Calculated properties

crystal & symmetry & functional & result \\
\hline
tetragonal Rb3Ca2F7 & I4/mmm & DFT (r2SCAN) & number of electrons in occupied 4p states per Rb atom 6.0; Rb 4p-band center vs. VBM (occupied states) -7.21 eV; number of electrons in occupied 2p states per F atom 5.8; F 2p-band center vs. VBM (occupied states) -0.75 eV \\
monoclinic SmZrF7 & P21/c & DFT (r2SCAN) & number of electrons in occupied 5d states per Sm atom 0.9; Sm 5d-band center vs. VBM (occupied states) -2.21 eV; number of electrons in occupied 4d states per Zr atom 1.5; Zr 4d-band center vs. VBM (occupied states) -2.68 eV; number of electrons in occupied 2p states per F atom 5.5; F 2p-band center vs. VBM (occupied states) -1.48 eV \\
monoclinic Sr6ZnIn3 & P21/m & DFT (r2SCAN) & number of electrons in occupied 3d states per Zn atom 10; occupied Zn 3d band center relative to the Fermi level -7.16 eV; number of electrons in occupied 5s states per In atom 1.6; occupied In 5s band center relative to the Fermi level -5.12 eV; number of electrons in occupied 5p states per In atom 3.1; occupied In 5p band center relative to the Fermi level -1.17 eV \\
monoclinic Ag4AuIn & C2/m & DFT (r2SCAN) & number of electrons in occupied 5p states per In atom 2.6; occupied In 5p band center relative to the Fermi level -3.49 eV \\